Q: What does r²SCAN+D4 give for As2Te2Se (R-3m)?
A: The bulk modulus is 33 GPa.

Task: estimate the r²SCAN result for La₅AlTe₄ (I4/m, #87).
Answer: bulk modulus 53 GPa

Q: What does r²SCAN+U give for Ni2FeSbO6 (R3)?
A: The bulk modulus is 189 GPa.

Q: What does r²SCAN+rVV10 give for LiAsF₆ (R3̄, #148)?
A: The bulk modulus is 29 GPa.

Q: What does r²SCAN+rVV10 give for Hg2CdTe3 (Imm2)?
A: The bulk modulus is 43 GPa.

Q: What does r²SCAN+U give for Ni3SeO6 (R3)?
A: The bulk modulus is 186 GPa.

Task: estimate the r²SCAN+U result for V₈O₁₅ (P1̄, #2).
Answer: bulk modulus 208 GPa

Task: estimate the r²SCAN result for K₂SiN₂ (Ibam, #72).
Answer: bulk modulus 47 GPa

Q: What does r²SCAN+U give for SrNi₂(AsO₄)₂ (I4₁cd, #110)?
A: The bulk modulus is 108 GPa.

Task: estimate the r²SCAN result for Y₂Sc₂Hg₂O (I4/mmm, #139).
Answer: bulk modulus 92 GPa

Task: estimate the r²SCAN result for Ag₂HgGeSe₄ (I4̄2m, #121).
Answer: bulk modulus 49 GPa

Task: estimate the r²SCAN+U result for CaB₂O₄ (P2₁/c, #14).
Answer: bulk modulus 169 GPa

Task: estimate the r²SCAN result for TiAl3C3 (P63/mmc).
Answer: bulk modulus 193 GPa

Q: What does GGA-PBEsol give for Sc6CP2 (P21/c)?
A: The bulk modulus is 89 GPa.

Task: estimate the r²SCAN+rVV10 result for Cs₃PdF₅ (P4/mbm, #127).
Answer: bulk modulus 29 GPa

Q: What does r²SCAN give for UCo2Ga (P21/m)?
A: The bulk modulus is 97 GPa.